Computed values

TM gives Sr2NbO4 [I4/mmm, No. 139] (at 20 GPa) a DOS within ~0.2 eV of E_F of 0.351 states/eV per atom.

r2SCAN+SOC gives Cu3WAs2 [P-4m2, No. 115] a DOS within ~0.2 eV of E_F of 0.300 states/eV per atom.